First-principles data

theta-Al₂O₃, V(Al)-Hf(Al) associate, charge +1, spin 3/2, on the Al site with 4 O at a mean 1.77 Å and the Al site with 4 O at a mean 1.77 Å, about Cs symmetry, nucleus: Al with 6 O at 1.87 to 2.00 Å, 1.89 Å from the atom with the most spin, mean of 2 alike by DFT-HSE06 (remark: the ground state is unsure) => quadrupole coupling eQVzz/h of ²⁷Al 3.18 MHz, field-gradient asymmetry η 0.43, net spin on the atom (in its Voronoi cell) -0.005 electrons, net s spin on the atom (in its PAW sphere) -0.003 electrons, net p spin on the atom (in its PAW sphere) -0.004 electrons, net d spin on the atom (in its PAW sphere) -0.001 electrons
AlN, Zn(Al)-Zn(Al) associate, charge +1, spin 3/2, about Cs symmetry, nucleus: Al with 4 N at 1.86 to 1.89 Å, 1.89 Å from the atom with the most spin by PBEsol on HSE06 geometries => quadrupole coupling eQVzz/h of ²⁷Al -4.06 MHz, net spin on the atom (in its Voronoi cell) 0.002 electrons